Computed values

one Ta adatom at the A step of Pd(111), the step with a square microfacet by transition-state theory on r²SCAN+rVV10 with PBEsol's prefactor (remark: this method missed its lab check on barriers; the adatom is metastable, as it's lower once it enters or rearranges the surface; the slab's magnetism may be an artefact) -> k_edge per path for hopping along the step foot (T = 25 °C) 0.0074 s⁻¹, k_edge per path for hopping along the step foot (T = 100 °C) 6.4 s⁻¹, k_edge per path for hopping along the step foot (T = 250 °C) 14000 s⁻¹, k_edge per path for hopping along the step foot (T = 400 °C) 1e+06 s⁻¹
a single Ag adatom at an A step (with a square microfacet) of Zr(0001) by transition-state theory on r²SCAN+rVV10 with PBEsol's prefactor (remark: this method missed its lab check on barriers; the slab's magnetism may be an artefact) -> k_edge per path for hopping along the step foot (T = 25 °C) 2.8e+07 s⁻¹, k_edge per path for hopping along the step foot (T = 100 °C) 2.7e+08 s⁻¹, k_edge per path for hopping along the step foot (T = 250 °C) 3.5e+09 s⁻¹, k_edge per path for hopping along the step foot (T = 400 °C) 1.5e+10 s⁻¹